DFT results

SevenNet-l3i5 (machine-learned potential) run on Co2MgB2 (space group I4/mmm, tetragonal) finished: formation energy from the elements = -0.29 eV per atom
vdW-DF3-opt1 run on Cu5Rh, (010) slab, thickness ≈ 7 Å, Pt substituted for the outermost Cu finished: density of states N(E) averaged over approximately E_F ± 0.2 eV = 1.063 states/eV per atom
hybrid DFT (HSE06) run on Al2GaInN4 (space group I-42m, tetragonal), neutral Ga-on-Al antisite, 32 atoms/cell finished: calculated maximum gap around the Fermi energy = 3.058 eV, calculated ε(lowest unoccupied) − ε(highest occupied) = 3.058 eV
hybrid DFT (HSE06) run on BaMg2Ag4Zn (space group R-3m) finished: density of states N(E) averaged over approximately E_F ± 0.2 eV = 0.381 states/eV per atom
hybrid DFT (HSE06) run on HgNaSe (010) surface (space group C2/m, monoclinic), 8.0 Å thick finished: calculated energy gap = 2.66 eV
DFT (r2SCAN) run on FeNb2 (space group I4/mmm, tetragonal), neutral Nb-site vacancy, 27 atoms/cell finished: density of states N(E) averaged over approximately E_F ± 0.4 eV = 0.873 states/eV per atom, spin polarization ratio near the Fermi energy = -8.04 %, net spin magnetic moment per cell = 9.298 μB, largest local spin magnetic moment μ_spin = 2.318 μB
DFT (PBEsol) run on Cs3TeO3F3 (space group R3, rhombohedral), O-site Cl, site fraction 1/9 finished: substitution energy E_sub = 0.72 eV
MS0 run on NiCs2H4 (100) surface (space group I4/mmm, tetragonal), 9.1 Å thick (remark: doubtful: it includes the strain energy of another functional's geometry) finished: specific surface energy = 0.21 J m-2
hybrid DFT (HSE06) run on Sc4Ba3O9 (space group R-3m, rhombohedral), Sc-site Mn (site 2 of 2), site fraction 1/12 finished: calculated maximum gap around the Fermi energy = 3.018 eV, calculated ε(lowest unoccupied) − ε(highest occupied) = 3.018 eV, net spin magnetic moment per cell = 4 μB, largest local spin magnetic moment μ_spin = 3.500 μB
SOGGA11 run on wolframite-type WMgO4, W-site Ir, site fraction 1/8 finished: net spin magnetic moment per cell = 3 μB
DFT (PBEsol) run on NiSb7Te6 (space group P1, triclinic), intermediate pair configuration finished: d_min(Ni–Ni) = 4.143 angstrom
optB88-vdW run on Rh6IrFe2 (space group C2/m, monoclinic) finished: total magnetic moment per atom = 0.61 μ_B/atom
hybrid DFT (HSE06) run on SnCuSbSe3 (010) surface (space group P21/m, monoclinic), 6.0 Å thick finished: ionization potential (IP) = 5.29 eV
PET-OMAD-S (machine-learned potential) run on Bi2In4Li2Se3S (space group C2, monoclinic) finished: polycrystalline shear wave velocity = 1.424 km/s, θ_D from the mean sound velocity = 155.5 K
mBJ run on PbBaCl4 (space group P4/mmm, tetragonal), neutral Pb-site vacancy, 24 atoms/cell finished: net spin magnetic moment per cell = 2 μB, largest local spin magnetic moment μ_spin = 0.150 μB
hybrid DFT (HSE06) run on Ba2NH (11-20) surface (space group P-3m1, trigonal), 3.9 Å thick finished: calculated direct band gap = 1.278 eV